Calculated properties

[LAK on r2SCAN geometries] F-43m BAs host with zinc incorporated at 1.56% of the boron lattice positions (5.7×10²⁰ cm⁻³), periodic dopants in the neutral charge state, lattice vectors of the r2SCAN-relaxed undoped host, spin-orbit effects omitted (remark: not checked against measurements): E_VBM − E_F (pristine host, rigid bands, equal hole concentration) = 0.249 eV, electronic density of states at E_F from the undoped band structure, held rigid with the same number of valence band holes = 3.6e+21 per eV per cm³
[LAK on r2SCAN geometries] heavily thallium-doped Si3Ge (P-4m2) with 4.17% silicon-site substitution (1.5×10²¹ cm⁻³), ordered alloy, periodic neutral dopants, 2Si+2Ge neighbor site, undoped r2SCAN lattice parameters, site sym. mm2, w/o SOC (remark: not checked against measurements; another form is close in energy, and other methods may prefer it): hole Fermi energy (E_v − E_F) with the acceptors replaced by host atoms and their holes compensated by jellium = 0.420 eV
[TASK on r2SCAN geometries] F-43m AlSb host with beryllium incorporated at 1.56% of the aluminum lattice positions (2.7×10²⁰ cm⁻³), without spin-orbit coupling, r2SCAN+rVV10 cell size and shape kept as before doping, periodically spaced neutral dopants (remark: not checked against measurements): ε_v − ε_F = 0.114 eV, depth of E_F below the CB edge = 2.176 eV
[DFT-r2SCAN] SiGe (F-43m) with 6.25% of the Si atoms replaced by Be (1.5×10²¹ cm⁻³), ordered alloy phase, periodic dopants in the neutral charge state, undoped r2SCAN lattice vectors, spin-orbit effects omitted (remark: not checked against measurements; the Fermi level is uncertain): ε_v − ε_F = 0.705 eV, depth of E_F below the CB edge = 1.366 eV